Calculated properties

Formula	Case	Method	Remark	Result
amorphous In-Ga-Zn oxide (In:Ga:Zn = 1:2:1)	O atom (bonded to 1 In, 2 Ga and 1 Zn; 2.98 Å from the defect) at interstitial H (charge -1; as H on metal; nearest metals Ga at 1.5 Å, Ga at 2.6 Å, Ga at 2.8 Å, Ga at 3.4 Å and Zn at 3.4 Å)	HSE06 on r2SCAN geometries	such values missed their lab check; a learned potential made the glass; usually not the lowest form at this charge; includes a lasting rearrangement of the glass; the sign means little, as η is near 1	quadrupole coupling C_Q of ¹⁷O -2.50 MHz
amorphous multicomponent oxide with In, Ga and Zn cations in a mole ratio of 1:4:1	O atom (bonded to 2 Ga and 2 Zn at 1.87 to 2.20 Å), undefected host, quenched structure no. 4	LAK on r2SCAN geometries	such values missed their lab check; a learned potential made the glass	quadrupole coupling C_Q of ¹⁷O -3.77 MHz
amorphous indium-zinc oxide (1:1 In:Zn)	O atom (bonded to 1 In and 3 Zn; 3.08 Å from the defect) at an O vacancy holding one H (charge -1; as H on metal; the missing O was bonded to 1 In and 2 Zn; nearest metals Zn at 1.8 Å, In at 2.4 Å, Zn at 2.4 Å, In at 3.4 Å and Zn at 3.7 Å)	r2SCAN	such values missed their lab check; a learned potential made the glass; it may ionize in a larger cell; metals trap two of the electrons, and in HSE06 such forms are almost never as stable as charge +1	quadrupole coupling C_Q of ¹⁷O -2.46 MHz; field-gradient asymmetry η 0.18
amorphous In-Ga-Zn oxide (In:Ga:Zn = 3:1:1)	O atom (neighbours Zn at 2.18 Å (which has 5 O), In at 2.18 Å (5 O), In at 2.19 Å (6 O), In at 2.41 Å (5 O); 3.36 Å from the defect) at an O vacancy with one H 2.8 Å away (charge -1; as H on metal; the missing O was bonded to 3 In and 1 Ga; the metals nearest to the vacant site are Ga at 1.4 Å, In at 2.0 Å, In at 2.5 Å, In at 3.6 Å and Ga at 3.9 Å)	LAK on r2SCAN geometries	such values missed their lab check; a learned potential made the glass; metals trap two of the electrons, and in HSE06 such forms are almost never as stable as charge +1	quadrupole coupling C_Q of ¹⁷O -2.68 MHz; field-gradient asymmetry η 0.14
amorphous multicomponent oxide with In, Ga and Zn cations in a mole ratio of 1:3:2	O atom (neighbours Zn at 1.89 Å (which has 3 O), Zn at 1.96 Å (4 O), Zn at 2.00 Å (4 O), Zn at 2.10 Å (4 O); 2.46 Å from the defect) at an O vacancy (charge +2; the missing O was bonded to 1 In, 1 Ga and 2 Zn; nearest metals Ga at 1.9 Å, Zn at 2.3 Å, Zn at 2.3 Å, In at 2.8 Å and Zn at 3.4 Å)	HSE06 on r2SCAN geometries	such values missed their lab check; a learned potential made the glass	quadrupole coupling C_Q of ¹⁷O 3.63 MHz; field-gradient asymmetry η 0.38
amorphous multicomponent oxide with In, Ga and Zn cations in a mole ratio of 1:3:6	O atom (bonded to 2 In and 2 Zn; 2.58 Å from the defect) at an O vacancy with one H 2.3 Å away (charge -1; as H on metal; the missing O was bonded to 1 Ga and 3 Zn; the metals nearest to the vacant site are Ga at 1.5 Å, Zn at 1.7 Å, Zn at 1.7 Å, Zn at 2.6 Å and In at 3.4 Å)	r2SCAN	such values missed their lab check; a learned potential made the glass; metals trap two of the electrons, and in HSE06 such forms are almost never as stable as charge +1	quadrupole coupling C_Q of ¹⁷O -1.53 MHz; field-gradient asymmetry η 0.36
amorphous In-Ga-Zn oxide (In:Ga:Zn = 2:3:1)	O atom (bonded to 2 In and 1 Ga; 3.62 Å from the defect) at interstitial H (charge -1; as a hydroxyl; nearest metals Zn at 2.3 Å, Zn at 2.4 Å, Ga at 2.5 Å, Ga at 2.6 Å and Zn at 2.7 Å)	HSE06 on r2SCAN geometries	such values missed their lab check; a learned potential made the glass; metals trap two of the electrons, and in HSE06 such forms are almost never as stable as charge +1	quadrupole coupling C_Q of ¹⁷O 5.65 MHz
amorphous gallium-zinc oxide (5:1 Ga:Zn)	O atom (bonded to 3 Ga; 2.36 Å from the defect) at an O vacancy (charge +2; the missing O was bonded to 3 Ga and 1 Zn; nearest metals Zn at 2.3 Å, Ga at 2.4 Å, Ga at 2.5 Å, Ga at 2.6 Å and Ga at 3.2 Å)	HSE06 on r2SCAN geometries	such values missed their lab check; a learned potential made the glass; includes a lasting rearrangement of the glass	quadrupole coupling C_Q of ¹⁷O 5.02 MHz